r²SCAN with HSE06 band edges run on TiPt8 contact to Ga2AsSb (001) (remark: this method failed its lab check) finished: electron barrier height = 0.09 eV, hole barrier height = 0.32 eV
r²SCAN+rVV10 with dielectric-dependent hybrid r²SCAN band edges run on ZnSnP2 (101) (I-42d) with a CuInS2 (101) (I-42d) overlayer, coincidence cell 2 (remark: this method missed its lab check) finished: valence-band offset (CuInS2 minus ZnSnP2) = -0.33 eV, conduction-band offset (CuInS2 minus ZnSnP2) = -0.96 eV
r²SCAN+rVV10 with HSE06 band edges run on K2PtS2 (011) (Immm) with a ZnS (110) (F-43m) overlayer finished: valence-band offset (ZnS minus K2PtS2) = -1.33 eV, conduction-band offset (ZnS minus K2PtS2) = -0.33 eV
DFT-HSE06 run on cubic calcium fluoride (CaF2) [Fm-3m, no. 225] finished: theoretical energy gap = 9.48 eV [experiment: band gap = 12.0 eV (approximate value)]
r²SCAN+rVV10 run on RbYS2 (0001) (R-3m)/RuAl2 (001) (Fddd) junction finished: interface separation energy = 0.34 J m⁻², minimum distance across the interface d_min = 3.58 Å, dipole-induced potential shift at the interface = -2.76 eV
HSE06 + spin-orbit coupling run on junction between AlxGa1−xN (x = 0.4375) and GaN, pseudomorphic on GaN(0001) finished: conduction-band offset (GaN minus Al0.4375Ga0.5625N) = -0.494 eV, theoretical band gap of Al0.4375Ga0.5625N = 4.003 eV, theoretical band gap of GaN = 3.223 eV
r²SCAN+rVV10 run on AlInN2 (010) (Pmc21) [wurtzite (10-10)]/CaSnO3 (0001) (R-3) junction finished: interface separation energy = 1.11 J m⁻², minimum distance across the interface d_min = 2.30 Å, dipole-induced potential shift at the interface = 3.22 eV
r²SCAN+rVV10 run on LaScO3 (100) (Pnma)/Ta (110) (Im-3m) junction (remark: carriers leaked into the film; this method missed its lab check) finished: high-frequency relative permittivity ε_∞ of the film normal to the interface = 4.65
r²SCAN+rVV10 run on Rh (111) coating on La2SiO5 (−101) (remark: this method failed a lab check: a work of adhesion's change between two substrates) finished: work of interfacial separation per unit area = 1.32 J m⁻², W_adh (upper limit 2 × metal surface energy) = 1.32 J m⁻², wetting angle = 120 °
r²SCAN+rVV10 run on P-4m2 Ga2AsP(112) [zincblende (110)] on I-42d CuInS2(110), fit 2 (remark: not checked against measurements) finished: valence-band offset (Ga2AsP minus CuInS2) = -0.08 eV, conduction-band offset (Ga2AsP minus CuInS2) = 0.96 eV
r²SCAN+rVV10 run on BaNbO3 (110) (Pm-3m)/Y4C5 (010) (Pbam) junction finished: interface separation energy = 1.68 J m⁻², minimum distance across the interface d_min = 1.96 Å, contact potential difference (CPD) = 0.31 eV
r²SCAN+rVV10 with HSE06 band edges run on DyH2 (111) (Fm-3m)/RbYS2 (10-14) (R-3m) (remark: this method failed a lab check: a barrier's change between two metals on one substrate; 4f levels left out) finished: electron barrier height = 0.22 eV, hole barrier height = 3.01 eV
r²SCAN+rVV10 run on Ba (110) coating on Mo-terminated Mo3Si (001) finished: work of interfacial separation per unit area = 1.86 J m⁻², W_adh (upper limit 2 × metal surface energy) = 0.80 J m⁻², wetting angle = 0 °, interfacial separation = 2.12 Å
r²SCAN+rVV10 run on Cmc21 BaMgF4(010) on I-42d CdGeAs2(110) finished: interface separation energy = 0.48 J m⁻², minimum distance across the interface d_min = 2.39 Å, dipole-induced potential shift at the interface = -0.69 eV
r²SCAN with hybrid band edges run on GaN covered by amorphous Zn0.6Ta0.4O1.6 (remark: a learned potential made the glass; this method failed a lab check: barrier for electrons) finished: conduction band offset (Zn0.6Ta0.4O1.6 minus GaN) = 1.121 eV
r²SCAN+rVV10 run on WSeTe/PtSeTe bilayer finished: binding energy per unit area = 15.77 meV/Å^2, interlayer spacing = 3.897 Å, interface dipole (ID) = -0.126 eV
dielectric-dependent PBE0 run on GaN covered by amorphous P0.6Hf0.4O1.67N0.42 (remark: a learned potential made the glass) finished: theoretical E_g,ins = 7.020 eV
r²SCAN+rVV10 run on Pt (001) coating on rutile-type SiO2 (110) (remark: this method failed a lab check: a work of adhesion's change between two substrates) finished: work of interfacial separation per unit area = 1.18 J m⁻², W_adh (upper limit 2 × metal surface energy) = 1.18 J m⁻², wetting angle = 122 °
r²SCAN with HSE06 band edges run on V3Ir on GaN(0001) (remark: this method failed its lab check) finished: electron barrier height = 1.11 eV, hole barrier height = 2.04 eV
r²SCAN+rVV10 with HSE06 band edges run on C2/m AlNbO4(001) on I4/mmm Nd2O2Te(101) (remark: 4f levels left out) finished: valence-band offset (AlNbO4 minus Nd2O2Te) = -4.37 eV, conduction-band offset (AlNbO4 minus Nd2O2Te) = -1.43 eV
r²SCAN+rVV10 run on W (110) coating on CaO (001) finished: interfacial separation = 2.46 Å
DFT-r2SCAN run on Ba3Pb gate electrode on amorphous SiO2 (remark: a learned potential made the glass) finished: EWF = 2.707 eV, vacuum work function of the separated metal slab = 2.277 eV
HSE06 + spin-orbit coupling run on In0.875Al0.125P/In0.8125Al0.0625Ga0.125As0.5P0.5 on In0.875Al0.125P(001) finished: conduction-band offset (In0.8125Al0.0625Ga0.125As0.5P0.5 minus In0.875Al0.125P) = -0.291 eV, valence-band offset (In0.875Al0.125P minus In0.8125Al0.0625Ga0.125As0.5P0.5) = -0.332 eV, theoretical band gap of In0.875Al0.125P = 1.667 eV, theoretical band gap of In0.8125Al0.0625Ga0.125As0.5P0.5 = 1.045 eV
HSE06 + spin-orbit coupling run on junction between AlxGa1−xAs (x = 0.0625) and AlAs, pseudomorphic on In0.125Al0.875As(001) finished: conduction-band offset (AlAs minus Al0.0625Ga0.9375As) = 0.139 eV, valence-band offset (Al0.0625Ga0.9375As minus AlAs) = 0.561 eV, theoretical band gap of Al0.0625Ga0.9375As = 1.213 eV, theoretical band gap of AlAs = 1.913 eV
r²SCAN+rVV10 with HSE06 band edges run on IrO2 (110) contact to 1L-arsenene (remark: the sheet didn't stay whole; this method failed a lab check: a barrier's change between two contacts, against spectra) finished: electron barrier height = 0.603 eV, hole barrier height = 1.502 eV
r²SCAN with HSE06 band edges run on TaC on AlGaN2(0001) (remark: this method failed its lab check) finished: electron barrier height = 2.04 eV, hole barrier height = 2.14 eV
r²SCAN with HSE06 band edges run on Zr2Si on GaN(000-1) (remark: this method failed its lab check) finished: electron barrier height = 1.56 eV, hole barrier height = 1.59 eV
r²SCAN+rVV10 run on InAs (110) (F-43m)/SiSe2 (010) (Ibam) junction finished: interface separation energy = 0.20 J m⁻², minimum distance across the interface d_min = 3.32 Å, dipole-induced potential shift at the interface = 0.30 eV
r²SCAN+rVV10 run on Immm V3B4(112) on Cmc21 Ag2GeS3(100) finished: minimum distance across the interface d_min = 1.82 Å, dipole-induced potential shift at the interface = -0.80 eV
DFT-r2SCAN run on crystalline Nb3Zr gate electrode on amorphous ZrO2, with 2 interfacial O atoms per nm² (remark: a learned potential made the glass) finished: vacuum work function of the separated metal slab = 4.279 eV, unrelaxed W_sep = 3.445 J m⁻²
r²SCAN+rVV10 with HSE06 band edges run on Pnma PdSi(011) on Pbcn Rh2O3(010) (remark: this method failed a lab check: a barrier's change between two metals on one substrate) finished: electron barrier height = 1.01 eV, hole barrier height = 1.55 eV
r²SCAN+rVV10 with HSE06 band edges run on W (111) contact to 1L-Bi2Se3 (remark: the sheet didn't stay whole; this method failed a lab check: a barrier's change between two contacts, against spectra) finished: hole barrier height = 1.412 eV